Simulation summary

Calculations on the band of the rock of CH3 bonded to N (the 4th highest in wavenumber of 4 such; one mode per cell) at the reacting site after the step N-H* + SiMe3(NMe2) → N-SiMe2(NMe2)* + CH4 on β-Si3N4(0001) surface terminated with 6.0 NH2 and 6.0 NH per nm² (cell covering 1.5 square nanometres) with r²SCAN+rVV10 (remark: such values missed their lab check in r2SCAN+rVV10; the product may have lower forms) yield a vibrational frequency in the harmonic approximation of 1078 cm^-1 and a harmonic vibrational frequency upon H-to-D isotopic substitution of 834 cm^-1.
With r²SCAN on r²SCAN+rVV10 geometries, we obtain for a surface Ti atom (bonded to 8 Si, and to F of the adsorbate; 0.1 Å above the adsorbate-free surface's top heavy atom) beside intact adsorbed WF6 on pristine (001) facet of C54-type TiSi2 (areal coverage of 0.64 per square nanometer) (remark: the thin slab distorts; the surface is metastable, as it has a lower form; at best metastable, as a reacted form is lower) a ground-state partial charge on Ti from Bader analysis of 1.44 e and a Q_Bader of Ti (final state, incl. core-hole charge) of 1.04 e.